Computed values

| Crystal | Space group | System | experiment | Method | Remark | Result |
|---|---|---|---|---|---|---|
| CuZnHgBTe4 | I-4 | - | - | MACE-MPA-0 (machine-learned potential) | - | lowest optical phonon at the zone centre (negative if imaginary) 35.83 cm⁻¹ |
| KScTe2 | P6_3/mmc | - | - | DFT-LDA | - | hole mass (harmonic mean over directions) 0.281 m_e; shear modulus (Hill average) 21.54 GPa; Young's modulus (Hill average) 54.09 GPa; elastic constant C11 64.56 GPa; elastic constant C12 23.88 GPa |
| BiTe2 | C2/m | - | - | r²SCAN | - | volume 37 Å³/atom |
| Pb3CdSe4 | C2/m | - | - | HSE | - | calculated band gap 1.2 eV |
| Cs2H2FI3 | Fmm2 | - | - | GW (G₀W₀@r2SCAN) | - | calculated band gap 5.8 eV |
| TaVPt6 | Cmmm | (001) biaxial strain, ε = +2.4% | - | r²SCAN | - | net moment 0.2 μB/atom |
| Zr2SiAsTe2 | P-4m2 | - | - | rVV10 | without LO-TO splitting | top optical phonon 318 cm-1 |
| V3N | P6322 | - | V3N (phase not stated): band gap = 0 eV (metallic, no gap) | PBEsol+DMFT | - | calculated band gap 0.0 eV |